Simulation summary

compound	system	theory	remark	result
unsupported (111) nanosheet comprising 3 cationic layers of m-HfO₂ (P21/c)	with 4 H2O taken up on each face per 49 Å² cell	HSE06 on r2SCAN+rVV10 geometries	the same calculation in r2SCAN+rVV10 missed its lab check	surface energy γ (mean of both faces, relative to the crystal and free H2O at 0 K) -0.08 J/m^2; energy of adsorption on the initially bare film, per H₂O (negative when energetically favoured) -1.067 eV
unsupported (1̄01) nanosheet comprising 8 cationic layers of m-Hf₀.₅Zr₀.₅O₂ (P21/c)	Hf and Zr in alternate planes, with 5 H2O taken up on each face per 35 Å² cell	r2SCAN+rVV10	this method missed its lab check	surface energy γ (mean of both faces, relative to the crystal and free H2O at 0 K) -0.91 J/m^2; energy of adsorption on the initially bare film, per H₂O (negative when energetically favoured) -1.151 eV
unsupported 7-cation-layer slab model of the (011̄2) surface of α-Al₂O₃ (corundum, R3̄c)	indexed on a 4.8 × 4.8 × 13.0 Å cell, bare	PBEsol on r2SCAN+rVV10 geometries	not checked against measurements	surface energy γ (mean of both faces) 2.22 J/m^2; energy relative to the bulk α (corundum, R-3c) phase 482.0 meV per cation; abs(E_vac(top face) − E_vac(bottom face)) 1.78 eV
unsupported (111) nanosheet comprising 4 cationic layers of m-ZrO₂ (P21/c)	bare	r2SCAN on r2SCAN+rVV10 geometries	not checked against measurements	surface energy γ (mean of both faces) 1.34 J/m^2; energy with respect to the bulk monoclinic (P21/c) phase 517.6 meV per cation; abs(E_vac(top face) − E_vac(bottom face)) 0.00 eV
a free-standing (110) film of 10 cation layers cut from rock salt (Fm-3m) MgO	in-plane lattice relaxed, with areas as cut, bare	one-shot HSE06 on r2SCAN+rVV10 orbitals and geometries	not checked against measurements	surface energy γ (mean of both faces) 2.23 J/m^2; energy relative to the bulk rock salt (Fm-3m) phase 344.9 meV per cation
a free-standing (01-12) film of 4 cation layers cut from α (corundum, R-3c) Ga2O3	indexed on a 5.0 × 5.0 × 13.4 Å cell, bare	PBEsol on r2SCAN+rVV10 geometries	not checked against measurements	surface energy γ (mean of both faces) 1.36 J/m^2; energy relative to the bulk β (C2/m) phase 588.2 meV per cation; energy of the crystal that it was cut from relative to the bulk β (C2/m) phase 24.7 meV per cation; abs(E_vac(top face) − E_vac(bottom face)) 0.00 eV